DFT results

We ran DD-RSH-CAM on Bi_In in InSb (remark: a further charge may be stable; this method missed its lab check) and found that its q_min (lowest stable charge state) is 0.00 e.
When a vanadium atom occupying an antimony lattice site in stibnite Sb₂S₃ (4c Wyckoff site, 5 S neighbors, mean distance 2.70 Å) is calculated with DD-RSH-CAM (remark: a charge may not be stable; a further charge may be stable; this method missed its lab check), the q_min (lowest stable charge state) is -3 e.
When Feᵢ in Dy₂O₃ (Ia3̄) is calculated with DD-RSH-CAM (remark: a lower state may be missing; this method missed its lab check), the q_min (lowest stable charge state) is -1 e.
We ran HSE on Taᵢ in normal spinel MgAl₂O₄ (remark: a lower state may be missing; a charge may not be stable; this method missed its lab check) and found that its q_min (lowest stable charge state) is -2 e.
When interstitial Fe in ZrO2 (P42/nmc) is calculated with HSE (remark: a lower state may be missing; a further charge may be stable; this method missed its lab check), the q_min (lowest stable charge state) is -2 e.
We ran DD-RSH-CAM on Gd_Si in hafnon (HfSiO₄) (remark: this method missed its lab check) and found that its q_min (lowest stable charge state) is -1 e.
We ran DD-RSH-CAM on Mo_Ge in ordered GeSe₀.₇₅S₀.₂₅ (P1̄) (ordered alloy, 2i site coordinated by 1 S and 2 Se, mean distance 2.53 Å) (remark: a charge may not be stable) and found that its q_min (lowest stable charge state) is -2 e.
When interstitial Co in cubic Sc2O3 (Ia-3) is calculated with HSE (remark: a lower state may be missing; a charge may not be stable; a further charge may be stable; this method missed its lab check), the q_min (lowest stable charge state) is -2 e.
When Znᵢ in ordered Ga₀.₇₅Al₀.₂₅P (P4̄3m) (atomically ordered alloy) is calculated with DD-RSH-CAM (remark: a further charge may be stable; a lower state may be missing; the guest may have taken a host atom's site; this method missed its lab check), the q_min (lowest stable charge state) is 0.00 e.
When Au_Ga in luzonite Ga₀.₇₅Al₀.₂₅As (atomically ordered alloy) is calculated with DD-RSH-CAM, the q_min (lowest stable charge state) is -2 e.
When W_Pb in galena (PbS) (Fm3̄m) is calculated with DD-RSH-CAM (remark: a further charge may be stable; this method missed its lab check), the q_min (lowest stable charge state) is 0.00 e.
We ran HSE on P on Y's site in YAG (Y3Al5O12) (Ia-3d) and found that its q_min (lowest stable charge state) is -2 e.
We ran r2SCAN with HSE06 band edges on Nb on Ba's site in rhombohedral BaTiO3 (R3m) (remark: a lower state may be missing; a further charge may be stable) and found that its q_min (lowest stable charge state) is 1 e.
When Cᵢ in ordered Hf₀.₅Zr₀.₅O₂ (P1̄) (atomically ordered alloy) is calculated with r2SCAN with HSE06 band edges (remark: a lower state may be missing), the q_min (lowest stable charge state) is -2 e.
We ran r2SCAN+rVV10 with HSE06 band edges on Sb_Mg in ordered Mg₀.₇₅Cd₀.₂₅Te (P4̄3m) (atomically ordered alloy) and found that its q_min (lowest stable charge state) is -1 e.
We ran r2SCAN with HSE06 band edges on interstitial Ti in InAl3As4 (P-43m) (an ordered alloy) (remark: a lower state may be missing; a further charge may be stable) and found that its q_min (lowest stable charge state) is 0.00 e.